{"formula": "UWB4", "sg": "Cmmm", "case": "+1% biaxial strain in the (001) plane", "xc": "BLYP", "density of states within about 0.4 eV of the Fermi energy [states/eV per atom]": 0.836, "spin polarization around the Fermi energy [%]": 19.62}
{"formula": "AsSe", "sg": "Cmc2_1", "case": "at 4.5 GPa", "xc": "rev-vdW-DF2", "density of states within about 0.4 eV of the Fermi energy [states/eV per atom]": 0.386}
{"formula": "W3VS2Se4Te2", "sg": "P3m1", "xc": "LDA", "remark": "doubtful: the smearing may have much effect on the result", "density of states within about 0.4 eV of the Fermi energy [states/eV per atom]": 0.308, "largest local magnetic moment (spin contribution) [μ_B]": 0.018}
{"formula": "ordered Sn0.5625Si0.4375", "sg": "P3m1", "xc": "MS2", "density of states within about 0.4 eV of the Fermi energy [states/eV per atom]": 0.151}
{"formula": "pyrochlore Lu2V2O7", "sg": "Fd-3m", "case": "no spin", "xc": "r2SCAN", "density of states within about 0.4 eV of the Fermi energy [states/eV per atom]": 0.879, "relative energy vs. FM start [meV per V atom]": 485.2}
{"formula": "LuCu2O4", "sg": "I4_1/a", "xc": "PBEsol", "density of states within about 0.4 eV of the Fermi energy [states/eV per atom]": 0.402, "spin polarization around the Fermi energy [%]": 27.36, "largest local magnetic moment (spin contribution) [μ_B]": 0.227}
{"formula": "Zr2Pt2Se7Te", "sg": "P3m1", "xc": "LDA", "density of states within about 0.4 eV of the Fermi energy [states/eV per atom]": 0.291}
{"formula": "TaNb3Co8Al4", "sg": "Pm-3m", "xc": "r2SCAN", "density of states within about 0.4 eV of the Fermi energy [states/eV per atom]": 0.236, "spin polarization around the Fermi energy [%]": 95.11, "largest local magnetic moment (spin contribution) [μ_B]": 1.159}
{"formula": "Sn3S2Se2Te2", "sg": "P3m1", "case": "P3m1 order with 33% unlike pairs", "xc": "rev-vdW-DF2", "density of states within about 0.4 eV of the Fermi energy [states/eV per atom]": 0.362}
{"formula": "Au3SbO4", "sg": "P-43n", "xc": "vdW-DF3-opt2", "density of states within about 0.4 eV of the Fermi energy [states/eV per atom]": 0.534}
{"formula": "Ca3Re2O7", "sg": "I4/mmm", "xc": "HSE06", "density of states within about 0.4 eV of the Fermi energy [states/eV per atom]": 0.263}
{"formula": "Sn3Bi6SbAs2", "sg": "C2/m", "xc": "vdW-DF2", "density of states within about 0.4 eV of the Fermi energy [states/eV per atom]": 0.663}